DFT-HSE06 predicts that Sr(SCN)2 (space group C2/c) has a theoretical band gap of 5.0 eV. DFT-HSE06 predicts that Ru8Al7MnO32 (space group P-1, triclinic) (remark: the magnetic order is undecided) has a largest site-resolved magnetic moment of 2.57 Bohr magnetons and a saturation magnetic polarisation Js of 0.10 T.